First-principles data

Formula, Space group, Method, Remark, Formation energy [eV atom⁻¹]
Nb4TiTa4, Fmmm, PET-MAD-S 1.6 (machine-learned potential), -, 0.01
Li5SbO5, C2/m, RPA@r²SCAN, -, -2.07
ThCr2Si2-type Ru2BaAs2, -, DFT-PBEsol, -, -0.70
TaTi3C2N2, R-3m, r²SCAN+SOC, doubtful: it includes the strain energy of another functional's geometry, -1.44